Compound  Space group  Case  Method  Remark  Result
N vacancy near the interface of SiO2 on the polar faces of GaN  -  3.2 Å deep in GaN from interface 2, the N-polar (000-1) face of GaN in contact with SiO2, 4-fold Ga coordinated  HISS  one site in one model; the same calculation in HSE06 missed its lab check  defect transition level (+1/-1) above EV of GaN 3.45 eV
In on P's site near the interface of pseudomorphic In0.5Ga0.5As on InP(001)  -  8.1 Å into the InP from interface 1, at a site bonded to 4 In  HISS  one site in one model; the same calculation in HSE06 missed its lab check  effective electron correlation energy, U_eff, of the defect in charge state 0 0.35 eV; effective electron correlation energy, U_eff, of the defect in charge state -1 0.43 eV
hydroxylated rutile SnO2(110), with 4.7 terminal OH and 4.7 bridging OH per nm²  -  surface O atom (bonded to Sn, and to Si of the adsorbate; accepting an H bond from O; level with the adsorbate-free surface's top heavy atom) beside the adsorbed product of the step O-H* + SiH3(NiPr2) → O-SiH3* + HNiPr2, coverage 0.78 per nm²  r²SCAN+rVV10  the product may have lower forms  length of the O–Sn bond 2.01 Å; d(O–Si_ads) 1.64 Å; H···A contact length of the accepted hydrogen bond (D = O) 1.80 Å
OH-terminated m-ZrO2(-111) (4.5 bridging OH nm⁻²)  -  F atom (bonded to W; one of 3 alike) of intact adsorbed WF6, adsorbate coverage of 0.75 per nm²  r²SCAN+rVV10  a bond of the surface opens  length of the F–W bond 1.85 Å; height above the topmost non-hydrogen atom of the adsorbate-free surface 2.4 Å
pristine Mo(110) slab  -  band of the antisymmetric stretch of H bonded to Mo and Si (mixed with the symmetric stretch of H bonded to Mo and Si; 4 modes per cell) at the reacting site after the step Si2H6 → SiH3* + SiH3*, supercell cross-section 1.1 nm²  r²SCAN+rVV10  such values missed their lab check in r2SCAN+rVV10; the product may have lower forms  position of the band's lowest-lying mode in the harmonic approximation 1002 cm⁻¹; harmonic vibrational frequency of the band's highest mode 1009 cm⁻¹
amorphous In-Ga-Zn-O (In:Ga:Zn = 2:1:3)  -  Zn atom (neighbours O at 1.94, 1.95, 1.97 and 2.06 Å; nearest metal In at 3.06 Å; 2.56 Å from the defect) at an O vacancy with one H 2.1 Å away (charge 0; as H on metal; the missing O was bonded to 2 In, 1 Ga and 1 Zn; the metals nearest to the vacant site are In at 1.7 Å, In at 1.8 Å, Ga at 2.5 Å, Zn at 2.6 Å and Zn at 3.2 Å)  LAK on r²SCAN geometries  not checked against measurements; a learned potential made the glass; the isotropic part lacks core polarization; this form is never the stable one in HSE06  ⁶⁷Zn isotropic hf coupling -9.2 MHz; smallest-magnitude principal component of the zinc-67 hyperfine interaction -7.9 MHz; intermediate-magnitude principal value of the ⁶⁷Zn hyperfine tensor -9.8 MHz; ⁶⁷Zn HFC tensor principal value of greatest magnitude -9.9 MHz
Ti interstitial in a-Si4O5N2  -  total charge +2, EF halfway between the band edges, sample mean over cells with the metal at each cell's lowest-energy site  r²SCAN+rVV10 on r²SCAN geometries  not checked against measurements; a learned potential made the glass; charge or spin leaves the guest in some cells  solution energy relative to bulk Ti 1.29 eV; solution energy relative to an isolated Ti atom -3.59 eV
β-silicon nitride  P6_3/m  boron-for-silicon substitution next to silicon on the nitrogen site, charge +1, spin 1/2, on the N site with 3 Si at a mean 1.73 Å, about C1 symmetry, nucleus: Si with 3 N at 1.71 to 1.72 Å and 1 Si at 2.21 Å, 2.21 Å from the atom with the most spin  PBEsol on HSE06 geometries  -  net spin within the atom's Voronoi cell 0.030 electrons
wurtzite ZnO doped with Y (12.5% of cation sites), charge-compensated by cation vacancies (6.25% of cation sites)  -  zero stress, single Zn39Y6O48 SQS, homogeneous polarization switching via the nonpolar h-BN-like phase  r²SCAN+rVV10  this method missed its lab check; includes an atom's hop to another site; real films switch at far lower fields  ideal coercive field from the steepest point of the switching energy profile, forward 15.7 MV/cm; intrinsic Ec from the steepest slope of the path (backward) 11.8 MV/cm
amorphous In-Ga-Zn-O (In:Ga:Zn = 4:1:1)  -  Zn atom (neighbours O at 1.94, 1.96 and 2.22 Å; H at 1.60 Å; nearest metal In at 2.79 Å; 1.6 Å from the defect) at an O vacancy with one H 2.9 Å away (charge -1; as H on metal; the missing O was bonded to 3 In and 1 Zn; the metals nearest to the vacant site are In at 1.9 Å, In at 2.1 Å, Zn at 2.2 Å, In at 2.2 Å and In at 3.6 Å)  HSE06 on r²SCAN geometries  such values missed their lab check; a learned potential made the glass; it may ionize in a larger cell; metals trap two of the electrons, and in HSE06 such forms are almost never as stable as charge +1  C_Q (e²qQ/h) of ⁶⁷Zn 26.5 MHz; quadrupole asymmetry parameter η 0.19
low-cristobalite SiO2(101) (single-silanol coverage: 4.9 nm⁻²)  -  band of the symmetric N-C stretch of CH3 bonded to N (3 modes per cell) at the reacting site after the step Ge-O-H* + Hf(NMe2)4 → Ge-O-Hf(NMe2)3* + HNMe2 (earlier: GeCl4 binds at O-H and loses Cl as HCl, then H2O replaces the grafted group's Cl with OH, releasing HCl (three times)), supercell cross-section 1.6 nm²  rev-vdW-DF2  such values missed their lab check in r2SCAN+rVV10; the product may have lower forms  intensity-weighted average harmonic wavenumber 938 cm⁻¹
Si3N4/Al0.25Ga0.75N system (polar Al0.25Ga0.75N orientations)  -  Al atom (bonded to 3 N at 1.89 to 1.95 Å; 1.8 Å from the defect's centre; 5.8 Å into the Al0.25Ga0.75N from the interface at the metal face (0001) of Al0.25Ga0.75N) at an N vacancy (charge 0; spin moment 1 μB; 5.8 Å into the Al0.25Ga0.75N from the interface at the N face (000-1) of Al0.25Ga0.75N) in a stack  r²SCAN ΔSCF on HSE06 geometries  atoms' shifts narrowly missed their lab check; one small model of the interface; the mean of any spin-split line; the frozen core made Al's shifts 12% off in test molecules  EB(Al 2p) − ⟨EB⟩(Al 2p inside defect-free Al0.25Ga0.75N) -0.08 eV
reaction Co(iPr-amd)2* → Co(CH3CH(CH3)NC(CH3)NC(CH3)CH3)(iPr-amd)* + H* on Co/Si-terminated CoSi(100) precovered with 3.8 I per nm²  -  1.56 nm² cell, iPr-amd: N,N'-diisopropylacetamidinate  RPBE//rev-vdW-DF2  the program warned about an electronic state; the search may have missed a lower arrangement of the layer; any barrier to entering the layer is left out; may be bound too weakly, as this method favours another spin  TS energy vs. gas-phase reactant 2.18 eV
Bi interstitial in a-TaC  -  atom relaxed after insertion at the largest voids, unweighted mean over sites  PBEsol on r²SCAN geometries  not checked against measurements; a learned potential made the glass; the glass settled further at some sites  solution energy relative to bulk Bi 1.93 eV
Si (silicon)  -  substitutional indium impurity next to a chromium interstitial, charge +1, spin 2, about Cs symmetry, nucleus: Cr with 9 Si at 2.52 to 2.85 Å and 1 In at 2.61 Å, part of the defect and with the most spin  DD-PBE0 on HSE06 geometries  not checked against measurements  eQV_zz/h at the ⁵³Cr nucleus 11.9 MHz
hydroxylated wurtzite ZnO(0001), with 5.6 bridging OH per nm²  -  surface O atom (bonded to H and 2 Zn; accepting an H bond from O; 0.2 Å above the adsorbate-free surface's top heavy atom; one of 2 alike) beside intact adsorbed SiMe2(NMe2)2, coverage 0.92 per nm²  r²SCAN ΔSCF on r²SCAN+rVV10 geometries  its lab check passed, but had no case like this; the slab has an unscreened polarization field; the slab's own field lowers the top's lines by roughly 0.2 eV against the substrate's; a bond of the surface opens  binding energy Eb of the oxygen 1s level with respect to the vacuum level of the surface without adsorbates (calibrated to one measured line) 534.36 eV; ΔBE(O 1s) vs. the substrate peak 1.08 eV; initial-state contribution to the substrate-referenced oxygen 1s binding-energy shift 0.12 eV
unmodified GaN (10-10) surface  -  ordered monolayer of the phosphonic acid C12H11O3P (R-PO(OH)2 → RPO3H* + H*, R = biphenyl-4-yl, H* on a surface anion), areal density 3.04 nm⁻², 1-molecule supercell  optB88-vdW on rev-vdW-DF2 geometries  not checked against measurements; protons moved, so the layer isn't quite the equation's product  grafting energy per molecule from the vapour onto the ungrafted surface (favourable when negative) -6.11 eV
reaction of H3O⁺(aq) with the SiO2 model cluster Si(OH)2F-OSi(OH)3 that hydrolyzes the Si–O bond  -  extra explicit waters: 4, etchant: 1 M, mechanism: associative  LC-ωPBE-D3(BJ)/SMD//B3LYP-D4  this method missed its lab check; in ωB97M-V/SMD it lies below a neighboring minimum, so is no barrier from that side; probably too high, as the hydronium must stay beside the bond  ΔG of TS2 vs. separated reactants (H transfer, 25 °C) 50.4 kJ mol⁻¹
Al/Ru-terminated RuAl(110) surface with adsorbed CpAl(N(CH3)2)2  -  -  r²SCAN+rVV10//rev-vdW-DF2  the same calculation in rev-vdW-DF2 missed its lab check; an adsorbate's ring lies on the surface, and has nearly left its metal; the slab's lower magnetic state isn't used  E_form vs. Al(N(CH3)2)2Cp(g) -4.49 eV; formation energy referenced to solid Al and gas-phase CH4, NH3 and H2 5.96 eV
Ti5Si3 (pentatitanium trisilicide)  P6_3/mcm  boron interstitial migration, highest saddle point along the three-dimensional migration path, B adjacent to 2 Si and 4 Ti  DFT-r2SCAN  -  lower vibrational energy ħω of B perpendicular to the migration path (host atoms fixed) 34 meV; energy ħω of the higher of the two B modes transverse to the diffusion path (frozen lattice) 96 meV
amorphous ternary oxide containing gallium and zinc in a mole ratio of 2 to 1  -  O atom (bonded to 2 Ga and 1 Zn; 2.81 Å from the defect) at an O vacancy holding two H (charge 0; as two H on metals; the missing O was bonded to 2 Ga and 2 Zn; nearest metals Zn at 1.7 Å, Ga at 2.0 Å, Ga at 2.2 Å, Zn at 2.4 Å and Zn at 3.5 Å)  DFT-r2SCAN  such values missed their lab check; a learned potential made the glass; the sign means little, as η is near 1  ¹⁷O quadrupole coupling constant (C_Q) 4.95 MHz; quadrupole asymmetry parameter η 0.90
gaseous Pt(MeCp)HMe2  -  name: hydridodimethyl(methylcyclopentadienyl)platinum  binary-encounter-Bethe (BEB) theory on G0W0 levels//ωB97X-D3(BJ)  not checked against measurements  Maxwellian EII rate coefficient at kT_e = 2 eV 1.2e-15 m³/s; Maxwellian EII rate coefficient at kT_e = 3 eV 8.2e-15 m³/s; Maxwellian EII rate coefficient at kT_e = 5 eV 4.7e-14 m³/s; Maxwellian EII rate coefficient at kT_e = 10 eV 2.2e-13 m³/s
substitutional Co on Ni sites at the NiAl(110)/O-terminated α-quartz SiO2(0001) coincidence interface  -  solute coverage 1 atom per 1.74 nm², 15:8 coincidence cell, 30° rotation, SiO2 strained 2.9% and 0.8%  DFT-PBEsol  not checked against measurements; an idealized interface, with no sites tried inside the SiO2; the partner has distorted  energy of the solute at its most stable segregation site minus that on a substitutional site in bulk NiAl 0.18 eV
amorphous-phase InGaZnO4  -  hydroxyl's O at interstitial H (charge +1)  r²SCAN ΔSCF  a learned potential made the glass; without the cell's charged background, about 0.2 eV higher per unit of positive charge; some sites aren't minima in HSE06; some sites include a lasting rearrangement of the glass  ΔBE(O 1s) vs. the defect-free film's O mean, avg. of the 12 sites bonded to 1 In + 2 Zn 1.41 eV